{"formula": "orthorhombic Al4Ga2Sr", "sg": "Cmmm", "xc": "r²SCAN", "remark": "metallic, and in good metals electrons carry most of the heat", "bulk over shear modulus": 2.44, "longitudinal sound speed [km/s]": 4.84, "transverse sound speed [km/s]": 2.49, "mean sound speed [km/s]": 2.79, "Debye temperature [K]": 307, "minimum lattice thermal conductivity [W/(m K)]": 0.75}
{"formula": "monoclinic Ag4Pt", "sg": "C2/m", "xc": "r²SCAN", "remark": "metallic, and in good metals electrons carry most of the heat", "bulk over shear modulus": 3.51, "longitudinal sound speed [km/s]": 3.75, "transverse sound speed [km/s]": 1.70, "mean sound speed [km/s]": 1.92, "Debye temperature [K]": 223, "minimum lattice thermal conductivity [W/(m K)]": 0.61}
{"formula": "orthorhombic CdCs2Sb2Sr", "sg": "Pmc21", "xc": "r2SCAN+rVV10", "bulk over shear modulus": 1.54, "longitudinal sound speed [km/s]": 2.87, "transverse sound speed [km/s]": 1.69, "mean sound speed [km/s]": 1.87, "Debye temperature [K]": 167, "minimum lattice thermal conductivity [W/(m K)]": 0.31}
{"formula": "monoclinic Ba8PtRh2", "sg": "C2/m", "xc": "r2SCAN+rVV10", "remark": "metallic, and in good metals electrons carry most of the heat", "bulk over shear modulus": 2.30, "longitudinal sound speed [km/s]": 2.02, "transverse sound speed [km/s]": 1.06, "mean sound speed [km/s]": 1.18, "Debye temperature [K]": 98, "minimum lattice thermal conductivity [W/(m K)]": 0.18}
{"formula": "LuU4O4S5", "sg": "I4/mmm", "xc": "r²SCAN", "remark": "metallic, and in good metals electrons carry most of the heat", "bulk over shear modulus": 1.81, "longitudinal sound speed [km/s]": 4.52, "transverse sound speed [km/s]": 2.55, "mean sound speed [km/s]": 2.83, "Debye temperature [K]": 322, "minimum lattice thermal conductivity [W/(m K)]": 0.78}
{"formula": "tetragonal Ge2Mn2Sc", "sg": "I4/mmm", "xc": "r²SCAN", "remark": "metallic, and in good metals electrons carry most of the heat", "bulk over shear modulus": 1.73, "longitudinal sound speed [km/s]": 4.87, "transverse sound speed [km/s]": 2.78, "mean sound speed [km/s]": 3.09, "Debye temperature [K]": 361, "minimum lattice thermal conductivity [W/(m K)]": 0.89}
{"formula": "Ta14WIr", "sg": "Cmmm", "xc": "r²SCAN", "remark": "metallic, and in good metals electrons carry most of the heat", "bulk over shear modulus": 2.95, "longitudinal sound speed [km/s]": 4.30, "transverse sound speed [km/s]": 2.08, "mean sound speed [km/s]": 2.34, "Debye temperature [K]": 268, "minimum lattice thermal conductivity [W/(m K)]": 0.70}
{"formula": "monoclinic Ca2P2O7 (dicalcium pyrophosphate)", "sg": "C2/m", "xc": "r²SCAN", "bulk over shear modulus": 2.13, "longitudinal sound speed [km/s]": 7.41, "transverse sound speed [km/s]": 3.99, "mean sound speed [km/s]": 4.45, "Debye temperature [K]": 563, "minimum lattice thermal conductivity [W/(m K)]": 1.5}
{"formula": "tetragonal CuIr4La2Sb3", "sg": "P-4m2", "xc": "r²SCAN", "remark": "metallic, and in good metals electrons carry most of the heat", "bulk over shear modulus": 2.98, "longitudinal sound speed [km/s]": 4.27, "transverse sound speed [km/s]": 2.05, "mean sound speed [km/s]": 2.31, "Debye temperature [K]": 250, "minimum lattice thermal conductivity [W/(m K)]": 0.62}
{"formula": "tetragonal InPd7S2", "sg": "I4/mmm", "xc": "r²SCAN", "remark": "metallic, and in good metals electrons carry most of the heat", "bulk over shear modulus": 4.28, "longitudinal sound speed [km/s]": 4.49, "transverse sound speed [km/s]": 1.89, "mean sound speed [km/s]": 2.14, "Debye temperature [K]": 253, "minimum lattice thermal conductivity [W/(m K)]": 0.73}
{"formula": "tetragonal Ag2GaRh", "sg": "P4/mmm", "xc": "r²SCAN", "remark": "metallic, and in good metals electrons carry most of the heat", "bulk over shear modulus": 2.66, "longitudinal sound speed [km/s]": 4.57, "transverse sound speed [km/s]": 2.29, "mean sound speed [km/s]": 2.57, "Debye temperature [K]": 306, "minimum lattice thermal conductivity [W/(m K)]": 0.82}
{"formula": "Sr3In2Sn3", "sg": "Cmcm", "xc": "r²SCAN", "remark": "metallic, and in good metals electrons carry most of the heat", "bulk over shear modulus": 2.31, "longitudinal sound speed [km/s]": 3.22, "transverse sound speed [km/s]": 1.69, "mean sound speed [km/s]": 1.89, "Debye temperature [K]": 177, "minimum lattice thermal conductivity [W/(m K)]": 0.37}
{"formula": "orthorhombic Ag3Y2Zn", "sg": "Pmm2", "xc": "r²SCAN", "remark": "metallic, and in good metals electrons carry most of the heat", "bulk over shear modulus": 3.48, "longitudinal sound speed [km/s]": 3.69, "transverse sound speed [km/s]": 1.68, "mean sound speed [km/s]": 1.90, "Debye temperature [K]": 203, "minimum lattice thermal conductivity [W/(m K)]": 0.51}
{"formula": "hexagonal GeSrZn", "sg": "P63/mmc", "xc": "r²SCAN", "remark": "metallic, and in good metals electrons carry most of the heat", "bulk over shear modulus": 1.25, "longitudinal sound speed [km/s]": 4.57, "transverse sound speed [km/s]": 2.84, "mean sound speed [km/s]": 3.13, "Debye temperature [K]": 321, "minimum lattice thermal conductivity [W/(m K)]": 0.68}
{"formula": "LaPd8P2", "sg": "C2/m", "xc": "r²SCAN", "remark": "metallic, and in good metals electrons carry most of the heat", "bulk over shear modulus": 3.09, "longitudinal sound speed [km/s]": 4.69, "transverse sound speed [km/s]": 2.23, "mean sound speed [km/s]": 2.51, "Debye temperature [K]": 295, "minimum lattice thermal conductivity [W/(m K)]": 0.79}
{"formula": "monoclinic GeRhTe4", "sg": "C2/m", "xc": "r2SCAN+rVV10", "remark": "metallic, and in good metals electrons carry most of the heat", "bulk over shear modulus": 2.41, "longitudinal sound speed [km/s]": 3.41, "transverse sound speed [km/s]": 1.76, "mean sound speed [km/s]": 1.97, "Debye temperature [K]": 200, "minimum lattice thermal conductivity [W/(m K)]": 0.45}